DFT results

Compound	Case	Functional	Remark	E_ads of the molecule (negative = bound) [eV]
SiOCH, modeled as methylated amorphous SiO₂ with 2.8 Si-CH₃ and 1.4 OH per nm²	(tert-butyl)(dimethylamino)dimethylsilane adsorbed, in-plane cell area 1.45 nm²	r²SCAN+rVV10	not checked against measurements; one patch of a glass that a learned potential made; the slab may have a lower form	-0.86